Calculated properties

## N vacancy with added S near the Al2O3/GaN(0001) interface, 1.5 Å into the GaN from its (0001) gallium-face interface with Al2O3 (interface 1)
HISS results
remark: one site in one model; not checked against measurements
energy cost of removing the bound S as a free atom with EF at the conduction band edge of GaN: 4.09 eV